δ-Pd₂Al₃ in P-3m1
functional: MACE-MPA-0 (machine-learned potential)
remark: without LO-TO splitting
highest zone-center phonon frequency: 314 cm-1